DFT results

When O diffusion along the Σ9 (114)[1-10] symmetric tilt grain boundary in bcc Nb is calculated with RPBE (remark: the same calculation in r2SCAN missed its lab check), the segregation energy, E_seg, with respect to the most stable bulk site in Nb (negative for attraction) is 0.04 eV.